Q: What does sX-LDA give for Mg2CdZnS4 (R3m)?
A: The calculated energy band gap is 1.75 eV.

Q: What does PBEsol+SOC give for monoclinic SnNaH (#11) (remark: doubtful: the gap is so narrow that the bands may be crossed or inverted)?
A: The calculated energy band gap is 0.02 eV.

Task: estimate the r2SCAN+SOC result for orthorhombic PtLuP (#38).
Answer: calculated energy band gap 0.00 eV

Task: estimate the HSE06 result for Ti2ZnN (P63/mmc) (-1.2% uniaxial strain along [1-100]).
Answer: calculated energy band gap 0.00 eV

Experiment gives unstrained SnS (Pnma) a band gap of 1.07 eV.
Task: estimate the RS-DDH result for orthorhombic SnS (tin(II) sulfide) (#62) (uniaxially strained by +1.2% along [001]).
Answer: calculated energy band gap 0.81 eV

Q: What does LDA give for cubic SnIrHfLi (#216)?
A: The calculated energy band gap is 1.80 eV.

Q: What does GW (G₀W₀@r2SCAN) give for Sc4Ga3N7 (R3m)?
A: The calculated energy band gap is 1.52 eV.

Q: What does OFR2 give for monoclinic Bi₄SeS₃Te₂ (#6)?
A: The calculated energy band gap is 1.12 eV.